First-principles data

At the DFT (PBEsol) level, the (001) surface of BiPO4 (Cmcm) (3.6 Å film) shows a γ_surf of 0.39 J m-2.
According to EAM (force field), the (100) facet of Cu2Pt (No. 139) (film 6.9 angstroms in thickness) has a γ_surf of 2.36 J m-2.
According to RPBE, the (010) facet of ordered W0.5Mo0.5Si2 (No. 65) (film 15.6 angstroms in thickness) (remark: doubtful: it includes the strain energy of another functional's geometry) has a γ_surf of 2.33 J m-2.
At the PBE+D3(BJ) level, the (100) surface of K2HgO2 (I4/mmm) (7.8 Å film) (remark: doubtful: it includes the strain energy of another functional's geometry) shows a γ_surf of 0.58 J m-2.
According to r²SCAN+rVV10, the (100) facet of ordered Zr0.5Ti0.5O2 (No. 51) (film 3.9 angstroms in thickness) has a γ_surf of 0.92 J m-2.
According to r2SCAN meta-GGA, the (010) facet of lithium metaborate (No. 14) (film 4.4 angstroms in thickness) has a γ_surf of 1.09 J m-2.
At the PBE+D3(BJ) level, the (110) facet of rock-salt lithium chloride (film 7.2 angstroms in thickness) shows a γ_surf of 0.51 J m-2.
At the SCAN level, the (001) surface of MnWO4 (P2/c) (10.0 Å film) (remark: doubtful: it includes the strain energy of another functional's geometry) shows a γ_surf of 1.15 J m-2.
At the DFT (PBE) level, the (110) facet of gamma-CuTi (No. 129) (film 8.8 angstroms in thickness) shows a γ_surf of 1.81 J m-2.
According to DFT-LDA, the (010) facet of LiNaSb2Se4 (No. 8) (film 14.3 angstroms in thickness) (remark: doubtful: it includes the strain energy of another functional's geometry) has a γ_surf of 0.34 J m-2.
According to PET-OMat-S (machine-learned potential), the (11-20) surface of In3NAs2 (P3m1) (8.1 Å film) has a γ_surf of 0.26 J m-2.
According to revPBE, the (001) facet of B1 lead monoselenide (film 12.4 angstroms in thickness) (remark: doubtful: it includes the strain energy of another functional's geometry) has a γ_surf of 0.11 J m-2.
At the CHGNet 0.3.0 (machine-learned potential) level, the (001) facet of TiHf2N3 (No. 71) (film 9.4 angstroms in thickness) shows a γ_surf of 1.24 J m-2.
According to revTPSS, the (100) facet of InSc2YN4 (No. 119) (film 6.9 angstroms in thickness) (remark: doubtful: it includes the strain energy of another functional's geometry) has a γ_surf of 1.07 J m-2.
At the DFT (PBE) level, the (001) surface of NiSeS (P21/c) (5.7 Å film) shows a γ_surf of 0.25 J m-2.
According to EAM (force field), the (001) facet of Cu3Co2 (No. 71) (film 6.3 angstroms in thickness) has a γ_surf of 2.32 J m-2.